* gas-phase dissociation Ru(EtCp)Et⁻ → Ru(EtCp)⁻ + C2H5: ωB97M-V//ωB97X-D3(BJ) (remark: not checked against measurements; a ground state's spin is unsure) dissociation energy at 0 K 3.16 eV
* bare Ru(0001), band of the C-H stretch of CH3 bonded to Ru and Si (the 2nd highest in wavenumber of 3 such; one mode per cell) at the reacting site before the step Cl* + SiMe3* → SiMe3Cl (earlier: SiMe3Cl dissociates at its bond to Cl), 1.0 nm² cell: r2SCAN+rVV10 (remark: not checked against measurements) infrared intensity (per cell, field normal to the surface) 1.3 km/mol
* step in which adsorbed NH3 and adsorbed F react to give adsorbed NH2 and adsorbed HF on Al/Co-terminated CoAl(110): optB88-vdW//rev-vdW-DF2 (remark: not checked against measurements) reaction energy (each species adsorbed separately) 0.96 eV
* a shorted capacitor of wurtzite GaN (0001) between Cr(110) electrodes, 8 cation planes thick, bcc Cr strained to fit the film, single domain, planes counted from the interface that the polarization points away from: r2SCAN+rVV10 (remark: not checked against measurements; an interface reacted) mean cation Bader charge in cation plane 7 1.61 e, mean cation Bader charge in cation plane 8 1.10 e
* c-silicon, O-As pair (O_i–As_Si), charge +1, Cs symmetry, local vibrational mode: the highest of 2, an asymmetric Si-O-Si stretch: r2SCAN meta-GGA share of the mode's kinetic energy (on the defect's O) 0.80, share of the mode's kinetic energy (on a Si 1.60 Å from the defect's O) 0.12, share of the mode's kinetic energy (on a Si 1.62 Å from the defect's O) 0.08, angle of the motion from a ⟨111⟩ direction (for the defect's O) 2 degrees
* organosilicate glass (SiCOH) with one methyl group to each Si (modelled as Si22C22O33H66), reaction Si-CH3 + H2O → Si-OH + CH4 of one molecule with one Si-CH3 bond, at one 1.84 Å bond picked as typical, with the attacked Si bonded to 3 O and 1 C, and the leaving C to 3 H and 1 Si at angles of 111°, 111° and 111° to the bond: r2SCAN on r2SCAN+rVV10 geometries (remark: barely checked against measurements; the glass is a bond-switching model; probably about 0.2 eV too low, to judge by coupled cluster on molecules) transition-state energy (relative to the free gas and the empty glass) 1.94 eV, activation barrier (from the molecule's lowest state beside the bond) 2.35 eV
* aluminum nitride (No. 186), ordered alloy with iron at a site fraction x = 1/8 on the aluminum sublattice, WZ structure, P3m1 Al7FeN8 cell, charge state q = 0, tension ∥ [0001], other σij = 0: RPBE true tensile stress (at 15% tensile strain) 34.1 GPa, true tensile stress (at 16.2% tensile strain) 33.9 GPa, true tensile stress (at 17.5% tensile strain) 32.2 GPa
* HfO2(-111) (monoclinic, hydroxylated, terminal OH 2.3/nm², bridging OH 2.3/nm²), band of the Hf-O stretch of OH bonded to Hf (mixed with the torsion of OH bonded to Hf; one mode per cell) at the reacting site after the step (O)2HfCl2* + H2O → (O)2HfCl(OH)* + HCl (earlier: HfCl4 binds at O-H and loses Cl as HCl, then the grafted group loses Cl as HCl to another O-H), in-plane cell area of 1.3 nm²: rev-vdW-DF2 (remark: the product may have lower forms) mean length of the stretching bonds 2.045 Å
* zinc-blende SiGe (F-43m), interstitial H next to interstitial O, an ordered alloy, charge +1, C1 symmetry: HSE06 at r2SCAN's lattice (remark: further local modes may be missing) bond length O-H (at the defect, 64-site cell, one k-point) 0.976 Å
* YPdPb (P-62m), r2SCAN structure: HSE06 + Boltzmann transport with a constant mean free path (remark: the same calculation in r2SCAN missed its lab check; so anisotropic that a polycrystal's value can lie far from the mean) ordinary weak-field Hall coefficient at 295 K (negative if electron-like) (field along a) -0.258 ×10⁻¹⁰ m³/C, ordinary weak-field Hall coefficient at 295 K (negative if electron-like) (field along c) 29.2 ×10⁻¹⁰ m³/C, ordinary weak-field Hall coefficient at 295 K (negative if electron-like) (averaged over directions) 9.55 ×10⁻¹⁰ m³/C
* shorted VN/BaTiO3/VN ferroelectric capacitor (tetragonal P4mm film, all layers (001)-oriented), 17 cation planes thick, ending in TiO2, rock-salt VN strained to fit the film, abrupt single-domain model: r2SCAN+rVV10 (remark: the same calculation in HSE06 missed its lab check; carriers spilled into the film in r2SCAN+rVV10, so barriers and fields reflect a pinned band edge, not the interface) electron barrier (interface that the polarization points away from) -0.11 eV, electron barrier (interface that the polarization points toward) -0.21 eV, hole barrier (interface that the polarization points away from) 2.33 eV, hole barrier (interface that the polarization points toward) 2.43 eV
* gas-phase ion-pair formation e⁻ + Al(EtCp) → Al⁺ + EtCp⁻ + e⁻: PBE0-D3(BJ)//ωB97X-D3(BJ) (remark: not checked against measurements) thermochemical threshold energy at 0 K 8.36 eV